Calculated properties

crystal; system; functional; remark; result
In-Ga-O in the amorphous phase (In:Ga at. ratio 2:1); "In atom (bonded to 5 O; 3.54 Å from the defect) at interstitial H (charge +1; as a hydroxyl; nearest metals In at 2.5 Å, In at 2.5 Å, In at 2.8 Å, In at 3.0 Å and In at 3.1 Å)"; r2SCAN meta-GGA; "not checked against measurements; a learned potential made the glass; without the cell's charged background, about 0.2 eV higher per unit of positive charge; with the core hole its sign may differ"; "initial-state In 1s core-level binding energy shift relative to the In average in the defect-free film 0.20 eV; defect-induced initial-state shift in the In 1s binding energy of the same atom 0.16 eV"
amorphous indium gallium zinc oxide with an atomic ratio of In:Ga:Zn = 1:4:1; "In atom (neighbours O at 2.08, 2.11, 2.17, 2.28, 2.31 and 2.44 Å; nearest metal Zn at 3.14 Å), defect-free, quenched sample 7"; r2SCAN meta-GGA; "not checked against measurements; a learned potential made the glass"; initial-state In 1s core-level binding energy shift relative to the In average in the defect-free film 0.07 eV
In-Zn-O in the amorphous phase (In:Zn at. ratio 2:1); "In atom (bonded to 6 O; 3.80 Å from the defect) at an O vacancy holding one H (charge -1; as H on metal; the missing O was bonded to 2 In and 1 Zn; nearest metals In at 1.4 Å, In at 2.0 Å, Zn at 3.1 Å, Zn at 3.2 Å and In at 3.7 Å)"; r2SCAN meta-GGA; "not checked against measurements; a learned potential made the glass; metals trap two of the electrons, and in HSE06 such forms are almost never as stable as charge +1; includes a lasting rearrangement of the glass; without the cell's charged background, about 0.2 eV higher per unit of positive charge; with the core hole its sign may differ"; "initial-state In 1s core-level binding energy shift relative to the In average in the defect-free film 0.03 eV; defect-induced initial-state shift in the In 1s binding energy of the same atom -0.20 eV"
amorphous indium gallium zinc oxide with an atomic ratio of In:Ga:Zn = 3:1:1; "In atom (with a share of the trapped electrons; neighbours O at 2.06, 2.20, 2.27 and 2.40 Å; nearest metal Zn at 2.57 Å; 1.93 Å from the defect) at an O vacancy (charge 0; the missing O was bonded to 2 In and 2 Zn; nearest metals Zn at 1.5 Å, In at 1.9 Å, In at 2.3 Å, Zn at 2.3 Å and Zn at 3.5 Å)"; r2SCAN meta-GGA; "not checked against measurements; a learned potential made the glass; it may ionize in a larger cell; with the core hole its sign may differ"; "initial-state In 1s core-level binding energy shift relative to the In average in the defect-free film 0.20 eV; defect-induced initial-state shift in the In 1s binding energy of the same atom 0.05 eV"
amorphous In-Ga oxide (In:Ga = 1:2); "In atom (bonded to 6 O; 2.70 Å from the defect) at an O vacancy holding one H (charge -1; as H on metal; the missing O was bonded to 1 In and 2 Ga; nearest metals Ga at 1.5 Å, In at 1.6 Å, Ga at 2.3 Å, Ga at 3.3 Å and In at 3.4 Å)"; r2SCAN meta-GGA; "not checked against measurements; a learned potential made the glass; metals trap two of the electrons, and in HSE06 such forms are almost never as stable as charge +1; without the cell's charged background, about 0.2 eV higher per unit of positive charge; with the core hole its sign may differ"; "initial-state In 1s core-level binding energy shift relative to the In average in the defect-free film 0.00 eV; defect-induced initial-state shift in the In 1s binding energy of the same atom 0.04 eV"
amorphous In-Zn oxide (In:Zn = 1:2); "In atom (bonded to 6 O; 2.60 Å from the defect) at interstitial H (charge +1; as a hydroxyl; nearest metals Zn at 2.4 Å, Zn at 2.5 Å, Zn at 2.5 Å, In at 2.6 Å and Zn at 2.6 Å)"; r2SCAN meta-GGA; "not checked against measurements; a learned potential made the glass; without the cell's charged background, about 0.2 eV higher per unit of positive charge; with the core hole its sign may differ"; "initial-state In 1s core-level binding energy shift relative to the In average in the defect-free film -0.13 eV; defect-induced initial-state shift in the In 1s binding energy of the same atom 0.22 eV"
In-Ga-O in the amorphous phase (In:Ga at. ratio 3:1); "In atom (neighbours O at 2.07, 2.11, 2.15, 2.18, 2.26 and 2.40 Å; nearest metal In at 3.16 Å; 3.19 Å from the defect) at interstitial H (charge +1; as a hydroxyl; nearest metals In at 2.5 Å, In at 2.7 Å, In at 2.9 Å, In at 3.2 Å and In at 3.3 Å)"; r2SCAN meta-GGA; "not checked against measurements; a learned potential made the glass; without the cell's charged background, about 0.2 eV higher per unit of positive charge; with the core hole its sign may differ"; "initial-state In 1s core-level binding energy shift relative to the In average in the defect-free film 0.03 eV; defect-induced initial-state shift in the In 1s binding energy of the same atom 0.36 eV"
In2O3 in the amorphous state; "In atom (bonded to 4 O; 3.90 Å from the defect) at an O vacancy (charge +2; the missing O was bonded to 4 In; nearest metals In at 2.2 Å, In at 2.6 Å, In at 2.7 Å, In at 2.8 Å and In at 3.6 Å)"; r2SCAN meta-GGA; "not checked against measurements; a learned potential made the glass; includes a lasting rearrangement of the glass; without the cell's charged background, about 0.2 eV higher per unit of positive charge; with the core hole its sign may differ"; "initial-state In 1s core-level binding energy shift relative to the In average in the defect-free film 0.18 eV; defect-induced initial-state shift in the In 1s binding energy of the same atom -0.16 eV"
amorphous indium gallium zinc oxide with an atomic ratio of In:Ga:Zn = 2:1:3; "In atom (bonded to 6 O; 3.93 Å from the defect) at an O vacancy (charge 0; the missing O was bonded to 2 In and 1 Zn; nearest metals In at 2.0 Å, Zn at 2.3 Å, In at 2.6 Å, Zn at 2.6 Å and In at 3.0 Å)"; r2SCAN meta-GGA; "not checked against measurements; a learned potential made the glass; it may ionize in a larger cell; with the core hole its sign may differ"; "initial-state In 1s core-level binding energy shift relative to the In average in the defect-free film 0.16 eV; defect-induced initial-state shift in the In 1s binding energy of the same atom -0.03 eV"
amorphous indium gallium zinc oxide with an atomic ratio of In:Ga:Zn = 4:1:1; "In atom (bonded to 6 O; 3.28 Å from the defect) at interstitial H (charge +1; as a hydroxyl; nearest metals In at 2.5 Å, In at 2.5 Å, In at 2.8 Å, In at 3.0 Å and In at 3.3 Å)"; r2SCAN meta-GGA; "not checked against measurements; a learned potential made the glass; without the cell's charged background, about 0.2 eV higher per unit of positive charge; with the core hole its sign may differ"; "initial-state In 1s core-level binding energy shift relative to the In average in the defect-free film 0.09 eV; defect-induced initial-state shift in the In 1s binding energy of the same atom 0.04 eV"
amorphous InGaZnO4; "In atom (bonded to 5 O; 3.93 Å from the defect) at an O vacancy with one H 2.3 Å away (charge -1; as H on metal; the missing O was bonded to 1 In and 2 Ga; the metals nearest to the vacant site are Ga at 1.5 Å, Zn at 1.6 Å, Zn at 2.3 Å, Ga at 2.5 Å and Ga at 3.0 Å)"; r2SCAN meta-GGA; "not checked against measurements; a learned potential made the glass; metals trap two of the electrons, and in HSE06 such forms are almost never as stable as charge +1; without the cell's charged background, about 0.2 eV higher per unit of positive charge; with the core hole its sign may differ"; "initial-state In 1s core-level binding energy shift relative to the In average in the defect-free film 0.08 eV; defect-induced initial-state shift in the In 1s binding energy of the same atom -0.17 eV"
amorphous indium gallium zinc oxide with an atomic ratio of In:Ga:Zn = 10:1:1; "In atom (bonded to 6 O; 3.91 Å from the defect) at an O vacancy with one H 2.1 Å away (charge -1; as H on metal; the missing O was bonded to 3 In and 1 Zn; the metals nearest to the vacant site are In at 1.6 Å, In at 1.8 Å, Zn at 2.4 Å, In at 2.8 Å and In at 3.5 Å)"; r2SCAN meta-GGA; "not checked against measurements; a learned potential made the glass; it may ionize in a larger cell; metals trap two of the electrons, and in HSE06 such forms are almost never as stable as charge +1; without the cell's charged background, about 0.2 eV higher per unit of positive charge; with the core hole its sign may differ"; "initial-state In 1s core-level binding energy shift relative to the In average in the defect-free film 0.16 eV; defect-induced initial-state shift in the In 1s binding energy of the same atom 0.07 eV"